Simulation summary

Compound & Space group & Case & Functional & Result \\
\hline
Mg2CdZnS4 & P3m1 & +1.2% biaxial strain in the (0001) plane & HSE06 hybrid DFT & lattice parameter along the a axis 4.049 Å; length of lattice vector c 25.89 Å; density 3.204 g/cm^3; mean nearest-neighbour (NN) spacing 2.434 Å; shortest Zn–neighbor distance in the first coordination shell 2.353 Å; longest Zn–neighbour distance in the first coordination sphere 2.439 Å \\
CoNi3Ge2 & P4mm & +1.6% biaxial strain in the (001) plane & DFT (PBEsol) & density of states within about 0.2 eV of the Fermi energy 0.716 states/eV per atom; strain energy 4.692 meV per atom; mean in-plane stress (negative in compression) 3.874 GPa \\
Sc3TaSn2 & P-3m1 & - & r2SCAN meta-GGA & elastic tensor component C33 144.6 GPa; elastic tensor component C44 42.66 GPa; Voigt-Reuss-Hill Poisson ratio ν_VRH 0.306; polycrystalline P-wave velocity 4.556 km s⁻¹; aggregate shear-wave velocity VS 2.408 km s⁻¹; Debye temperature ΘD from the average sound velocity 289.4 K \\
Pd4Cu3Pb & I4/mmm & - & PET-MAD-S 1.6 (machine-learned potential) & elastic tensor component C44 62.38 GPa; Voigt-Reuss-Hill Poisson ratio ν_VRH 0.353; polycrystalline P-wave velocity 4.077 km s⁻¹; aggregate shear-wave velocity VS 1.942 km s⁻¹; Debye temperature ΘD from the average sound velocity 265.2 K \\
Mg3Be4STe6 & R3m & - & HSE06 hybrid DFT & theoretical minimum vertical band gap 2.833 eV \\
CsCl-type CoSi & Pm-3m & - & DFT-LDA & density of states within about 0.2 eV of the Fermi energy 1.035 states/eV per atom; ⟨vF⟩ 2.405 10⁵ m/s; spin polarization P close to the Fermi level -24.42 %; highest spin magnetic moment among all atomic sites 0.181 μB \\
CsKRhF6 & P3m1 & +1.5% shear strain between [0001] and [1-100] & r2SCAN meta-GGA & highest spin magnetic moment among all atomic sites 0.749 μB; strain energy 0.143 meV per atom; shearing stress (τ) 0.182 GPa \\
TiWO4 & C2/m & - & r2SCAN meta-GGA & mean distance between the W site and its first-shell neighbors 1.893 Å \\